Simulation summary

Calculations on Pt3Co2 (R-3m, No. 166) with PET-OMat-S (machine-learned potential) yield a minimum optical phonon frequency ω_min at the Γ point (imaginary modes negative) of 44.85 cm-1.
Calculations on AuAgK2Se2 (C2/m, No. 12) with PBEsol yield a minimum optical phonon frequency ω_min at the Γ point (imaginary modes negative) of 26.50 cm-1.
With PBEsol, we obtain for FeIrScB2 (I-4m2, No. 119) a minimum optical phonon frequency ω_min at the Γ point (imaginary modes negative) of 187.9 cm-1.
With EAM (force field), we obtain for Cu5Pt6Co (Immm, No. 71) a minimum optical phonon frequency ω_min at the Γ point (imaginary modes negative) of 68.07 cm-1.
With PET-OMat-S (machine-learned potential), we obtain for Ag4CoY5 (P4/mmm, No. 123) a minimum optical phonon frequency ω_min at the Γ point (imaginary modes negative) of 34.83 cm-1.
Calculations on InCoRh2 (I4/mmm, No. 139) with r²SCAN (remark: doubtful: the cell isn't fully relaxed) yield a minimum optical phonon frequency ω_min at the Γ point (imaginary modes negative) of 166.8 cm-1.
With PBEsol, we obtain for La2Pd4Al3Si (P-4m2) a minimum optical phonon frequency ω_min at the Γ point (imaginary modes negative) of 64.51 cm-1.
With MACE-MPA-0 (machine-learned potential), we obtain for CrCsS2O8 (P-3, No. 147) a minimum optical phonon frequency ω_min at the Γ point (imaginary modes negative) of 65.04 cm-1.
Calculations on InCd2CuSe4 (I-42m, No. 121) with PBEsol yield a minimum optical phonon frequency ω_min at the Γ point (imaginary modes negative) of 46.71 cm-1.
With SevenNet-l3i5 (machine-learned potential), we obtain for Nb6NiAg (Pm-3) a minimum optical phonon frequency ω_min at the Γ point (imaginary modes negative) of 88.02 cm-1.
With SevenNet-l3i5 (machine-learned potential), we obtain for Be2Cd3Te5 (R3m, No. 160) a minimum optical phonon frequency ω_min at the Γ point (imaginary modes negative) of 20.95 cm-1.
With MACE-MPA-0 (machine-learned potential), we obtain for FeCu7 (Fm-3m, No. 225) (remark: not the ground state) a minimum optical phonon frequency ω_min at the Γ point (imaginary modes negative) of 100.6 cm-1.